Within HSE06 on r2SCAN geometries, an O atom (bonded to 2 In and 2 Zn at 1.89 to 2.21 Å) in amorphous InGaZnO₄ (a-InGaZnO₄) (defect-free, quenched sample 3) (remark: such values missed their lab check; a learned potential made the glass) is found to have a quadrupole coupling C_Q of ¹⁷O of 2.72 MHz.